Crystal	Space group	Case	Method	Theoretical energy gap [eV]	experimental value
TiPdPtAu	No. 119	-	r²SCAN	0.00	-
γ-WO3	-	-3% uniaxial strain along [100], other dimensions held	HSE06	3.17	WO3 (P21/c): band gap 2.8 eV (n-type)
Li5PS	No. 123	-0.8% uniaxial strain along [001]	r2SCAN+D3(BJ)-ATM	1.93	-
InGa2P3	No. 119	+2.4% biaxial strain in the (001) plane, other dimensions held	DD-RSH-CAM	1.62	-
MgCuP	No. 129	-	PBE0	1.31	-
Ba2Al3Ge	No. 187	-	HSE06	0.00	-
KCN	No. 59	+6.75% shear strain between [001] and [100]	SCAN0	7.88	-
ReFeB2	Amm2	-	HSEsol	0.00	-
CaMg2Ag2	No. 139	-	AM05	0.00	-
Al5As4Sb	No. 82	-1.6% uniaxial strain along [001]	BLYP	1.55	-
CuAlS2	No. 84	-	HSE06	4.12	CuAlS2 (chalcopyrite, I-42d): band gap 3.6 eV
In4SnPb3	C222	-	HISS	0.00	-